Simulation summary

At the a mean-field microkinetic model on rev-vdW-DF2 (worse than guessing on published processes) level, Mo thermal ALD on Mo(110) with MoF₅ as the precursor and Zn(C₂H₅)₂ as the co-reactant (doses: 10 Pa for 2 s then 100 Pa for 10 s, with 5 s purges) (remark: this model missed its lab check; no growth of Mo, with solid C favoured; that may be false, as this functional puts deposition too far uphill; the outcome rests on a by-product's vapour pressure, which is very unsure) shows a net Mo atom uptake per ALD cycle at 100 °C of 0.00 atoms/nm².